According to rev-vdW-DF2//r²SCAN+rVV10, the reaction O-H* + Ru(tmm)(CO)3 → O-Ru(CO)3(tmm·H)* (Ru(tmm)(CO)3 = tricarbonyl(trimethylenemethane)ruthenium) at a full inhibitor layer of butyl(dimethylamino)dimethylsilane (bound by SiMe2(nBu)(NMe2) + H* → SiC6H15* + C2H7N; 2.1 per nm²) on amorphous SiO2 with 4.1 OH/nm² (surface cell area 1.45 nm²) (remark: not checked against measurements; one patch of a glass that a learned potential made; the slab has a lower form) has a reaction energy (from the separated reactants to the adsorbed products) of 0.42 eV.
At the LAK on r²SCAN geometries level, an O atom (bonded to 2 In and 1 Zn; 3.53 Å from the defect) at an O vacancy holding one H (charge +1; as H on metal; the missing O was bonded to 2 Ga and 1 Zn; nearest metals Ga at 1.8 Å, Zn at 2.0 Å, Ga at 2.8 Å, Zn at 3.2 Å and In at 3.3 Å) in amorphous InGaZnO4 (remark: such values missed their lab check; a learned potential made the glass) shows a quadrupole coupling C_Q of ¹⁷O of 3.33 MHz.